Task: estimate the LAK result for a substitutional In impurity at the Al site (InAl) (6-fold site) in mullite-type Bi2Al4O9 (1 out of 8).
Answer: theoretical largest spacing between adjacent energy levels near the Fermi level 3.605 eV and theoretical HOMO-LUMO gap 3.605 eV

Q: What does DFT-PBEsol give for Cu substituting for Ni (3-fold site) in Ti4NbNi3Ge4 (Pm) (1 in 6)?
A: The density of states within about 0.4 eV of the Fermi energy is 0.679 states/eV per atom.